Computed values

## a regular Ga-O bond near the interface of amorphous Al2O3 on amorphous InGa3Zn2O8, 0.9 Å into the amorphous InGa3Zn2O8 from interface 2, total charge 0, reaction: Ga-O + H2O → Ga-OH + H-O
r2SCAN results
remark: one path at one site in one model; the reactants have a lower arrangement; not checked against measurements
IS energy referenced to the separated reactants, neutral site and gas-phase H2O: 0.72 eV

## a regular In-O bond near the interface of amorphous SiO2 on amorphous InGaZnO4 (model 2), 0.4 Å into the amorphous SiO2 from interface 1, total charge 0, reaction: In-O + H2O → In-OH + H-O
HISS results
remark: one path at one site in one model; the bonds that change differ from those named; an end point may not be fully relaxed; may include a change elsewhere in the stack; the start differs between HSE06 and r2SCAN; not checked against measurements
IS energy referenced to the separated reactants, neutral site and gas-phase H2O: -0.24 eV

## V_O near the interfaces of SiO2 on the two polar faces of 4H-SiC, 0.9 Å into the amorphous SiO2 from interface 1, the Si face, (0001), of 4H-SiC against SiO2, total charge 0, reaction: Si-Si + H2O → Si-OH + H-Si
HSE06 results
remark: one path at one site in one model; the bonds that change differ from those named; an end point may not be fully relaxed; not checked against measurements
IS energy referenced to the separated reactants, neutral site and gas-phase H2O: -0.15 eV
EFS relative to neutral site + H2O(g): -0.42 eV

## O vacancy near the interface of SiO2 on Si-strained Si0.75Ge0.25(001), 5.7 Å into the amorphous SiO2 from interface 1, total charge 0, reaction: Si-Si + H2O → Si-OH + H-Si
r2SCAN results
remark: one path at one site in one model; not checked against measurements
IS energy referenced to the separated reactants, neutral site and gas-phase H2O: -0.37 eV
transition-state energy relative to the isolated neutral site and gas-phase H2O: 1.04 eV
EFS relative to neutral site + H2O(g): -2.12 eV